Formula  Space group  System  measured  Functional  Result
tetragonal YCoSi  P4/nmm  neutral silicon-on-cobalt antisite (Si_Co), 24-atom supercell  -  DFT-PBEsol  DOS within ~0.4 eV of E_F 0.825 states/eV per atom; DOS spin polarization near E_F 5.12 %; maximum site-projected spin moment 0.133 μB
LiNbO3-type ZnSnO3  R3c  B substituting for Zn, 1 in 8  -  DFT-PBEsol  substitutional energy -0.17 eV
Ti2Ir9Ni  P4/mmm  neutral Ni vacancy, 48-atom cell  -  HISS  DOS within ~0.4 eV of E_F 0.563 states/eV per atom
orthorhombic Mg2SiO4  Cmc21  tin-on-silicon substitution (Sn_Si), 1 out of 6  undoped Mg2SiO4 (forsterite, Pnma): band gap = 8.7 eV (300 K, normal-incidence specular reflectance)  DFT-HSE06  calculated maximum gap around the Fermi energy 6.013 eV; calculated electronic gap between occupied and empty levels 6.013 eV
triclinic NaAuPbTe2  P-1  strontium-on-lead substitution (Sr_Pb), 1 out of 6  -  SevenNet-l3i5 (machine-learned potential)  substitutional energy -2.70 eV
monoclinic NbWS4  Cm  two-dimensional (2D) nanosheet, 2 ML  -  rev-vdW-DF2  work function φ 6.15 eV
rhombohedral Sc4Pt2Ag  R-3m  -  -  DFT-r2SCAN  DOS within ~0.2 eV of E_F 0.710 states/eV per atom
monoclinic Zr3FeSi3  C2/m  -  -  HSEsol  DOS within ~0.4 eV of E_F 0.314 states/eV per atom